Computed values

1. LaHCl2 in R3m, neutral Cl vacancy (site 2 of 2), 28-atom cell: r²SCAN+D3(BJ) total magnetic moment per cell 0.999 μB, largest local magnetic moment (spin contribution) 0.107 μB
2. MnPd6Ni in P4/mmm, Cu substituting for Ni, 1 in 4: PBEsol (remark: doubtful) total magnetic moment per cell 22.65 μB
3. LiLa2FeO6 in R-3, Mo on the Fe site (MoFe), 1 in 4: PBEsol (remark: not the ground state) total magnetic moment per cell 8 μB, largest local magnetic moment (spin contribution) 2.041 μB
4. Sr3YRhO6 in R-3c, Ca on the Y site (CaY), 1 in 4: LMBJ total magnetic moment per cell 1 μB, largest local magnetic moment (spin contribution) 0.263 μB
5. SiSSe in P-1, Cl on the S site (ClS), 1 in 12: r²SCAN+D3(BJ) total magnetic moment per cell 1 μB, largest local magnetic moment (spin contribution) 0.278 μB
6. BaInCrF6 in P3m1, Cd substituting for In, 1 in 6: r2SCAN total magnetic moment per cell 19 μB, largest local magnetic moment (spin contribution) 2.545 μB
7. NaICl2 in R-3m, neutral I-on-Na antisite, 28-atom cell: r²SCAN+D3(BJ) total magnetic moment per cell 2 μB, largest local magnetic moment (spin contribution) 0.808 μB
8. ordered Sr0.75Ca0.25F2 in I4/mmm, neutral interstitial F (F_i), 48-atom cell: r2SCAN total magnetic moment per cell 1 μB, largest local magnetic moment (spin contribution) 0.555 μB
9. AgTeO3 in P21/m, Bi on the Te site (BiTe) (6-fold site), 1 in 8: r²SCAN+D3(BJ)-ATM total magnetic moment per cell 1 μB, largest local magnetic moment (spin contribution) 0.341 μB
10. Cu7IrAl8O16 in C2/m, middle pair: r2SCAN (remark: doubtful) total magnetic moment per cell 4 μB, largest local magnetic moment (spin contribution) 0.856 μB
11. In2Al4N3P3 in P3m1, neutral missing Al atom (VAl) (site 3 of 4), 48-atom cell: r²SCANh (remark: doubtful) total magnetic moment per cell 0.500 μB, largest local magnetic moment (spin contribution) 0.079 μB
12. BeCu2Br4 in I-42m, S substituting for Br, 1 in 20: r²SCAN+rVV10 total magnetic moment per cell 1 μB, largest local magnetic moment (spin contribution) 0.212 μB
13. HfCrFeAl in F-43m, neutral missing Hf atom (VHf), 32-atom cell: r2SCAN (remark: doubtful) total magnetic moment per cell 16 μB, largest local magnetic moment (spin contribution) 3.179 μB
14. PbCd3Se4 in Pm, As on the Se site (AsSe) (site 1 of 4), 6.25% As: PBEsol (remark: doubtful: the moment doesn't fit the electron count, so bands are partly filled on this k-mesh) total magnetic moment per cell 0.763 μB, largest local magnetic moment (spin contribution) 0.095 μB
15. Bi2Se2ClI in P3m1, Te substituting for I, 1 in 4: PBEsol+SOC (remark: doubtful: the moment doesn't fit the electron count, so bands are partly filled on this k-mesh) total magnetic moment per cell 0.801 μB, largest local magnetic moment (spin contribution) 0.182 μB, maximum absolute local orbital moment 0.118 μB
16. CuInHf2O6 in R3, neutral In on the Hf site (InHf) (site 1 of 2), 40-atom cell: HSE06+D3(BJ) (remark: doubtful) total magnetic moment per cell 1 μB